Cs2Rb2OBr2 (space group I4/mmm) was studied in SevenNet-0 (machine-learned potential), where its C44 equals 0.33 GPa and its Poisson's ratio (Voigt–Reuss–Hill average) equals 0.402.
PtNi3O6 (space group R3) (under biaxial strain of +3% in the (0001) plane, other dimensions fixed) was studied in r²SCAN (remark: without LO-TO splitting), where its highest-frequency Γ mode without LO–TO splitting equals 589 cm⁻¹.
LiSc2TaO6 (space group R3) (biaxially strained by +0.75% in the (0001) plane) was studied in QSGW, where its theoretical E_g (direct) equals 7.657 eV.
LiLa2AuO2Se2 (space group P-4m2) (biaxially strained by +2.4% in the (001) plane) was studied in GGA-PBEsol, where its mean atomic volume equals 19 A^3/atom.
Within HISS, TiTaAgAl (space group Pmmm) is found to have a mean atomic volume of 17 A^3/atom.
ordered Mg0.5Cd0.5GeAs2 (space group I-4) (uniaxial [100] strain of +1%) was studied in PET-OMat-S (machine-learned potential) (remark: without LO-TO splitting), where its highest-frequency Γ mode without LO–TO splitting equals 277 cm⁻¹.
Within B3PW91, BaAg2TiF8 (space group P2/m) (biaxially strained by -0.75% in the (100) plane) is found to have a theoretical E_g (direct) of 3.901 eV.
Within PET-OMAD-S (machine-learned potential), Pt4AlGe3 (space group Pm) (remark: doubtful: the cell and its end members may not have kept one structure) is found to have a ΔH_mix relative to PtGe (Pnma) and PtAl (Pnma) of -10.57 meV atom⁻¹.
CaY3 (space group P-6m2) was studied in r²SCAN, where its mean atomic volume equals 35 A^3/atom.
Within SevenNet-0 (machine-learned potential), PbSnSSe (space group R3m) is found to have an E_form of -0.5 eV per atom.
Within GGA-PBEsol, GaAlN2 (space group P-4m2) (+1.6% biaxial strain in the (001) plane, other dimensions held) is found to have a theoretical E_g (direct) of 2.510 eV.
Mg3Sc2Fe (space group P4/mmm) was studied in HSE, where its E_form equals 0.0 eV per atom.
Within HISS, NbMo2 (space group P4/mmm) (remark: doubtful) is found to have an average DOS within approximately ±0.2 eV of the Fermi level of 0.347 states/eV per atom.
Within GGA-PBEsol, AuBiO4 (space group I-4) is found to have a mean atomic volume of 16 A^3/atom.
CuNbO3 (space group C2/m) (biaxially strained by -2% in the (001) plane) was studied in GGA-PBEsol, where its wavenumber of the lowest-lying optical phonon at the Brillouin zone centre (negative if imaginary) equals 37.68 cm⁻¹.
Within HSE, La3Cd2Sn2 (space group Immm) is found to have an average DOS within approximately ±0.4 eV of the Fermi level of 0.677 states/eV per atom and a max. Γ phonon freq. (computed cell) of 181.7 cm⁻¹.
Within MACE-MPA-0 (machine-learned potential), ScY2AlO6 (space group C2/m) is found to have a mean atomic volume of 12 A^3/atom.
ordered Sn1.5GeSi0.5N4 (space group R3m) (at 1.5 gigapascals) was studied in HSE, where its theoretical band-gap energy equals 2.1 eV.
Mg2AuAg (space group P4/mmm) was studied in LDA, where its E_form equals -0.5 eV per atom.
ZrMoSe3Te (space group P3m1) was studied in OFR2, where its average DOS within approximately ±0.2 eV of the Fermi level equals 0.377 states/eV per atom.
Within PET-OMat-S (machine-learned potential), D019 Fe3Ga (under biaxial strain of +1.6% in the (10-10) plane, other dimensions fixed) (remark: without LO-TO splitting) is found to have a highest-frequency Γ mode without LO–TO splitting of 271 cm⁻¹.
Within MS1, Ba2CaZn3O3S3 (space group R3) (under biaxial strain of -4.5% in the (0001) plane, other dimensions fixed) is found to have a strain energy per atom of 43.05 meV atom⁻¹ and a mean in-plane stress σ_∥ (positive = tensile) of -8.648 GPa.
ordered In0.25Ga0.25Al0.5N (space group R3m) (biaxially strained by -1.2% in the (0001) plane) was studied in PBE0, where its theoretical E_g (direct) equals 2.852 eV.
Z-phase TaCrN was studied in GGA-PBEsol (remark: doubtful), where its average DOS within approximately ±0.4 eV of the Fermi level equals 0.341 states/eV per atom.